Calculated properties

DFT-r2SCAN gives Zr2Ni12P7 [P-6] a shear modulus of 81 GPa and a Young modulus of 216 GPa.

DFT-r2SCAN gives ordered Hf0.75Zr0.25C [Pm-3m] a shear modulus of 189 GPa and a Young modulus of 449 GPa.

r2SCAN+rVV10 predicts that Cs2CdTe2 [Ibam] has a shear modulus of 5 GPa and a Young modulus of 13 GPa.

r2SCAN+rVV10 gives La4SI5 [C2/m] a shear modulus of 16 GPa and a Young modulus of 41 GPa.

DFT-r2SCAN gives V4Al2CN [P-3m1] a shear modulus of 138 GPa and a Young modulus of 333 GPa.

DFT-r2SCAN gives Bi5Al3Br12 [R-3c] a shear modulus of 4 GPa and a Young modulus of 12 GPa.

DFT-r2SCAN gives Nd2NiRu [P21/m] a shear modulus of 22 GPa and a Young modulus of 60 GPa.

r2SCAN+rVV10 gives AgCuHgSnTe4 [I-4] a shear modulus of 16 GPa and a Young modulus of 44 GPa.

r2SCAN+rVV10 predicts that defect chalcopyrite HgGa2Se4 [I-4] has a shear modulus of 21 GPa and a Young modulus of 55 GPa.

DFT-r2SCAN predicts that MgNi27Si26 [Pm-3m] has a shear modulus of 34 GPa and a Young modulus of 97 GPa.

r2SCAN+U predicts that monoclinic MnGeO3 has a shear modulus of 51 GPa and a Young modulus of 133 GPa.

DFT-r2SCAN gives Ba3Ti3O8 [Cmmm] a shear modulus of 97 GPa and a Young modulus of 241 GPa.